First-principles data

Within GGA-PBEsol, the band of the scissor of NH2 bonded to Si (2 modes per cell) at the reacting site after the step N-H* + Si(nPr)Cl3 → N-Si(nPr)Cl2* + HCl on (0001) surface of β-Si₃N₄ bearing 6.0 NH₂ and 6.0 NH per square nanometer (computational cell 1.5 nm² in area) (remark: not checked against measurements; the product may have lower forms; rough, from few k-points) is found to have an IR intensity per cell summed over both in-plane directions of 4.4 km/mol.
the precursor complex in the gas-phase ligand metathesis of Ta(CH₃)₃Cl₂ with Zn(C₂H₅)₂ giving Ta(C₂H₅)(CH₃)₂Cl₂ and Zn(C₂H₅)(CH₃) (singlet spin state) was studied in ωB97X-D3(BJ), where its Ta-C internuclear distance for the bond broken in going from reactants to products equals 2.15 Å, its MBO of the Ta–C bond that breaks in the reaction equals 1.11, its Zn-C internuclear distance for the bond broken in going from reactants to products equals 1.96 Å, its MBO of the Zn–C bond that breaks in the reaction equals 0.97, its r_Ta–C (bond formed during the reaction) equals 3.95 Å and its tantalum-carbon bond order from Mayer analysis for the bond that the reaction forms equals 0.02.
Within PBE0-D3(BJ)/SMD//B3LYP-D4 with 12 explicit outer waters, the aqueous equilibrium [Bi(H2O)8]³⁺ + Br⁻ ⇌ [BiBr(H2O)7]²⁺ + H2O (remark: the same calculation in ωB97M-V/SMD missed its lab check; the method's mean absolute error on like measurements is 3.3 log units) is found to have a log10 of the complex formation constant at 25 °C of 0.4.
Ge (Fd-3m) with V on 3.12% of the Ge sites (1.4×10²¹ cm⁻³) (periodic array of neutral dopants, at the undoped r2SCAN lattice, no spin-orbit coupling, conduction band edge taken at L) was studied in TASK on r2SCAN geometries (remark: not checked against measurements), where its ΔEC on doping (host-core aligned) equals 0.153 eV, its fraction of spectral weight preserved at the conduction band edge equals 65 %, its proportion of the CBM wavefunction residing on V equals 6.4 % and its CBM exchange splitting ΔEex (minority − majority) equals 0.049 eV.
Within r2SCAN+rVV10, the band of the antisymmetric Si-C stretch of CH3 bonded to Mo and Si (one mode per cell) at the reacting site before the step Cl* + SiMe3* → SiMe3Cl (earlier: SiMe3Cl dissociates at its bond to Cl) on bare molybdenum (110) substrate (computational cell 1.1 nm² in area) is found to have a ⟨d⟩ of the stretching bonds of 1.917 Å and a bond-parallel Cartesian force constant k∥ between the two bonded atoms of 10.0 eV/Å².
Within HISS, interstitial Si near the interface of SiO2 on Si(001) (model 3) (host: amorphous SiO₂, depth from interface 1: 0.2 Å, coordination at charge +2: 2 O + 2 Si, at charge 0: 1 O + 2 Si) (remark: one site in one model; shallow levels aren't counted; the defect moves or rebonds away from this site; its depth differs with its charge) is found to have a charge state of lowest formation energy with EF at the silicon valence band edge of 1 e and a stable charge q with the Fermi energy at the bottom of the Si conduction band of 0.00 e.
Within r2SCAN+rVV10//rev-vdW-DF2, the elementary step O₃(ad) → O₂(ad) + O(ad) on acac-modified Ir(111) (ligand density 1.9 nm⁻²) (1.61 nm² cell, acac: acetylacetonate) (remark: the same calculation in rev-vdW-DF2 missed its lab check on clean surfaces' barriers; an adsorbed state may be short-lived; no saddle was found on the path) is found to have a maximum of the proposed path's energy profile (separately adsorbed products set to zero) of 2.46 eV.
aqueous-phase Si–N bond breaking by HF in silicon nitride modeled by the SiF₃-NHSiH₃ cluster (1 extra explicit H2O, etchant concentration 1 mol/L, stepwise via adduct) was studied in ωB97M-V/C-PCM//B3LYP-D4 (remark: this method missed its lab check; no saddle was found, so a constrained structure stands in for it), where its G(TS4) − G(separated reactants) for Si-N cleavage at 25 °C equals 10.1 kJ mol⁻¹.
Sn on Si's site next to interstitial O in alpha-quartz SiO2 (space group P3221) (in its lowest form at each charge) was studied in HSE (remark: the supercell may bias an open shell's anisotropy; not checked against measurements), where its gradient of formation energy against tensile biaxial strain, (001) plane, charge +2, p-type limit (EF at VBM) equals -60 meV/%, its strain derivative of the defect formation energy for uniaxial stress along [100] (tensile strain positive), charge state +2, EF at the VBM, minimum over defect orientations equals -65 meV/% and its maximum strain derivative of the defect formation energy over orientations, uniaxial tension along [100], charge state +2, Fermi level at the VBM equals 20 meV/%.
gaseous CF3CF2CHF2 (name: 1,1,1,2,2,3,3-heptafluoropropane) was studied in G0W0@ωB97X-D3(BJ)//ωB97X-D3(BJ) (remark: not checked against measurements), where its ionisation energy of occupied level 15, counted from the highest, degenerate levels grouped equals 39.0 eV, its ionisation energy of occupied level 16, counted from the highest, degenerate levels grouped equals 39.9 eV and its ionisation energy of occupied level 18, counted from the highest, degenerate levels grouped equals 40.7 eV.
the gas-phase product complex Mo(N(CH₃)₂)F₄·Al(N(CH₃)₂)2F from the ligand exchange MoF₅ + Al(N(CH₃)₂)3 (spin doublet) was studied in ωB97X-D3(BJ), where its Mo-F internuclear distance for the bond broken in going from reactants to products equals 4.00 Å, its MBO of the Mo–F bond that breaks in the reaction equals 0.00, its Al-N internuclear distance for the bond broken in going from reactants to products equals 3.63 Å, its MBO of the Al–N bond that breaks in the reaction equals 0.00, its r_Mo–N (bond formed during the reaction) equals 1.91 Å and its molybdenum-nitrogen bond order from Mayer analysis for the bond that the reaction forms equals 1.25.
Mo(PF₃)₂ on (110)-oriented tetragonal MoSi₂ with a mixed Mo/Si terminating layer was studied in optB88-vdW//rev-vdW-DF2 (remark: the same calculation in rev-vdW-DF2 missed its lab check; a ligand is bound by another atom than usual), where its formation energy relative to Mo(s), HF(g), PH₃(g) and H₂(g) equals -4.59 eV.
A Zn atom (bonded to 4 O at 1.93 to 2.05 Å) in amorphous Ga-Zn-O with Ga:Zn = 2:1 (quenched sample no. 6, free of defects) was studied in HSE06 on r2SCAN geometries (remark: such values missed their lab check; a learned potential made the glass), where its ⁶⁷Zn NQCC (C_Q) equals 32.2 MHz.
a lone chromium adatom on monolayer MoTe₂ was studied in transition-state theory on PBEsol with r2SCAN+rVV10's prefactor (remark: the same calculation in r2SCAN+rVV10 missed its lab check on barriers; a closer site of lower spin may have been missed), where its single-path hopping rate in the most favourable direction at 25 °C equals 7.4e+07 s⁻¹, its single-path hopping rate in the most favourable direction at 100 °C equals 6.8e+08 s⁻¹, its single-path hopping rate in the most favourable direction at 250 °C equals 8.5e+09 s⁻¹ and its single-path hopping rate in the most favourable direction at 400 °C equals 3.4e+10 s⁻¹.
Within HISS, a Ti–H defect pair (Ti(Hf)–Hᵢ) in baddeleyite-type hafnium oxide (net magnetization 1 μB (q = -2), 2 μB (q = -3)) (remark: the pair isn't bound at some charges; this method missed its lab check) is found to have an ε(3-/2-) − Ev of 6.06 eV and an Ec − ε(3-/2-) of 0.52 eV.
Within r2SCAN+rVV10, one Ar atom in amorphous HfAl₂O₅ network (at one cell's bottleneck, in a ring of 4 Al, 1 Hf and 5 O atoms, centred 1.89 Å from the nearest atom of the undisturbed glass, closest contact Ar to Al 2.35 Å) (remark: a learned potential made the glass; bonds of the glass change; one of the path's saddles is unconfirmed, so the barrier may be too low) is found to have a length of the jump through the saddle point of 3.5 Å, a maximum host-atom displacement between the endpoints of the migration step of 0.8 Å, an activation energy for that single hop out of the shallower well (coarser computational settings) of 0.58 eV and an energy barrier for that single jump from its lower-energy side at coarser settings of 2.83 eV.
Within HSE06 on r2SCAN geometries, an O atom (bonded to 4 In; 3.87 Å from the defect) at interstitial H (charge -1; as a hydroxyl; nearest metals In at 2.6 Å, In at 2.6 Å, In at 3.0 Å, In at 3.0 Å and Ga at 3.2 Å) in amorphous In-Ga-O with In:Ga = 3:1 (remark: such values missed their lab check; a learned potential made the glass; it may ionize in a larger cell; metals trap two of the electrons, and in HSE06 such forms are almost never as stable as charge +1; includes a lasting rearrangement of the glass) is found to have a ¹⁷O quadrupolar coupling constant C_Q of -2.93 MHz.
SiCl3I adsorbed on Ni/Si-terminated NiSi(010) (axes b < a < c) was studied in detailed balance with unit sticking on optB88-vdW//rev-vdW-DF2 (remark: the same calculation in rev-vdW-DF2 missed its lab check on binding energies), where its log10 of the rate constant for desorption in s⁻¹ at 200 °C equals 9.8, its log10 of the rate constant for desorption in s⁻¹ at 300 °C equals 10.9 and its log10 of the rate constant for desorption in s⁻¹ at 400 °C equals 11.6.
copper dialuminide (CuAl₂) (space group I4/mcm) (C16 structure, (011)[11-1] shear, all other stress components relaxed) was studied in r²SCAN (remark: not checked against measurements), where its shear strain (engineering) at peak stress equals 22.6 %.
An F atom (in C4F5; bonded to C; F-C 1.35 Å) of reacted hexafluorobutadiene (split into C4F5 (on Si) and F (on Si)) on Si(100)-(2×1) with two F atoms per dimer, one at each end (adsorbate coverage of 0.85 per nm²) was studied in HSE06 ΔSCF on r2SCAN+rVV10 geometries (remark: its lab check passed, but had no case like this; other products may be lower), where its F 1s binding energy (referenced to the vacuum level of the adsorbate-free surface, calibrated to one measured line) equals 692.86 eV.
Within r2SCAN+rVV10 on rev-vdW-DF2 geometries, an ordered monolayer of the thiol C12H23F3S (R-SH → RS* + ½ H2, R = 12,12,12-trifluorododecyl) on adsorbate-free Rh(111) surface (packing density 4.02 molecules/nm², 1 per supercell) (remark: this kind of calculation missed its lab check; such changes were mostly too negative) is found to have a Φ_coated − Φ_uncoated of -0.33 eV.
Within HSE06 ΔSCF on r2SCAN+rVV10 geometries, an O atom (bonded to H and C, and to La of the surface; accepting 2 H bonds from O, donating an H bond to O) of intact adsorbed iPrOH on hydroxylated hexagonal La2O3(0001), with 10.0 OH per nm² (coverage 0.83 per nm²) (remark: its lab check passed, but had no case like this; one of several forms of this termination; the surface is metastable, as it has a lower form; the substrate's O line converged slowly; a little less sure, as it converged slowly) is found to have a ΔEB(O 1s) relative to the substrate line of 3.81 eV.
Within HSE06 ΔSCF on r2SCAN+rVV10 geometries, a C atom (bonded to 3 H and C) of intact adsorbed BuOH on hydroxylated (001) face of anatase-phase TiO₂ bearing 4.7 terminal OH groups per square nanometer (adsorbate coverage of 0.78 per nm²) (remark: the real surface's full reconstruction is left out) is found to have a C 1s binding energy (referenced to the vacuum level of the adsorbate-free surface, calibrated to one measured line) of 290.18 eV.
The recoil ejection of TiF2 from the surface of TiN(100), initially bare, with N swapped for 3 F at 1.4 nm⁻² (Ti at z_top − 1.79 Å (z_top = highest atom), TiF₂ kicked as one unit along the outward normal with its shared ligands, bonded to the surface via 4 Ti-N and 4 F-Ti, A = 0.71 nm², T = 0 K, 9.158 eV recoil, single trajectory) was studied in r2SCAN molecular dynamics, where its restoring force on the TiF₂ group at t = 13.09 fs equals 3.48 eV/Å, its restoring force on the TiF₂ group at t = 23.87 fs equals 4.36 eV/Å, its restoring force on the TiF₂ group at t = 40.28 fs equals 4.00 eV/Å, its restoring force on the TiF₂ group at t = 59.06 fs equals 1.73 eV/Å, its restoring force on the TiF₂ group at t = 81.52 fs equals 1.41 eV/Å and its restoring force on the TiF₂ group at t = 106.78 fs equals 0.70 eV/Å.
An O atom (bonded to 3 In and 1 Zn; 2.45 Å from the defect) at two interstitial H from a split H2 (charge 0; as one H on metal and a hydroxyl; the metals nearest to either H are Zn at 1.8 Å, In at 2.0 Å, Zn at 2.5 Å, In at 2.6 Å and In at 2.6 Å) in amorphous In-Zn-O with In:Zn = 2:1 was studied in r²SCAN (remark: such values missed their lab check; a learned potential made the glass), where its ¹⁷O quadrupolar coupling constant C_Q equals 2.46 MHz and its η (EFG) equals 0.34.
An O–O defect pair (O(P)–O(P)) in indium phosphide (InP) (charge +1, spin 1/2, about Cs symmetry, nucleus: P with 4 In at 2.56 to 2.57 Å, 6.65 Å from the atom with the most spin, mean of 2 alike) was studied in HSE (remark: this charge is never the stable one; the isotropic part lacks core polarization), where its ³¹P principal hyperfine coupling constant (smallest in magnitude) equals 9.98 MHz, its ³¹P principal hyperfine coupling constant (intermediate in magnitude) equals 10.2 MHz and its strongest principal phosphorus-31 hyperfine coupling equals 21.3 MHz.
The band of the antisymmetric Mo-O stretch of O bonded to Mo (one mode per cell) at the reacting site after the step O-H* + MoO2Cl2 → O-MoO2Cl* + HCl on amorphous InGaZnO₄ with 6.9 OH/nm² (computational cell 1.2 nm² in area) was studied in r2SCAN+rVV10 (remark: such values missed their lab check in r2SCAN+rVV10; one small patch, and a learned potential made the glass; the product may have lower forms), where its harmonic normal-mode frequency equals 936 cm^-1 and its harmonic frequency of the deuterated isotopologue (D replacing H) equals 935 cm^-1.
Within G0W0@ωB97X-D3(BJ)//ωB97X-D3(BJ), gaseous ZnH(OMe) (name: hydrido(methoxo)zinc) (remark: not checked against measurements) is found to have an ionisation energy of occupied level 2, counted from the highest, degenerate levels grouped of 10.3 eV, an ionisation energy of occupied level 3, counted from the highest, degenerate levels grouped of 12.2 eV, an ionisation energy of occupied level 4, counted from the highest, degenerate levels grouped of 14.3 eV, an ionisation energy of occupied level 5, counted from the highest, degenerate levels grouped of 15.1 eV, an ionisation energy of occupied level 6, counted from the highest, degenerate levels grouped of 15.2 eV and an ionisation energy of occupied level 7, counted from the highest, degenerate levels grouped of 17.6 eV.
Within PBEsol on rescaled r2SCAN geometries, the interstitial-substitutional N-S pair (S on the Ru site) in ruthenium (Ru) (space group P6₃/mmc) (96-atom host supercell) (remark: not checked against measurements; the interaction reaches far, so further shells and periodic images may matter) is found to have an E_bind for the most energetically favourable geometry found (positive if bound) of 0.939 eV.
the reaction CNH2* → CNH* + H* on Al-terminated D023-ZrAl3(110) was studied in optB88-vdW//rev-vdW-DF2 (remark: not checked against measurements), where its reaction energy with each species adsorbed separately equals -0.01 eV.
Within LAK on r2SCAN geometries, an O atom (bonded to 3 Ga; 3.57 Å from the defect) at an O vacancy (charge 0; the missing O was bonded to 2 Ga and 1 Zn; nearest metals Ga at 1.7 Å, Ga at 1.7 Å, Zn at 2.8 Å, Ga at 3.2 Å and Ga at 3.3 Å) in amorphous oxide with a metal composition of In:Ga:Zn = 1:3:2 (remark: such values missed their lab check; a learned potential made the glass) is found to have a ¹⁷O quadrupolar coupling constant C_Q of 5.91 MHz.
An O atom (neighbours Ga at 1.86 Å (which has 4 O), Ga at 1.90 Å (5 O), Ga at 2.02 Å (6 O)) in amorphous form of Ga₂O₃ (quenched sample no. 8, free of defects) was studied in LAK ΔSCF on r2SCAN geometries (remark: not checked against measurements; a learned potential made the glass), where its O 1s XPS binding energy shift vs. the mean over O atoms in the defect-free film equals 0.00 eV.